Compound, System, Method, Remark, ΔE (ΔH) relative to AbbA BccB stacking [meV per unit cell], Vertical distance between the nearest atomic planes of adjacent layers [Å]
two parallel GaS layers in AbbA AbbA registry, "under a normal load of 8 GPa, stacking sequence read from the bottom, uppercase = anion", LDA, not checked against measurements, 397.57, 3.073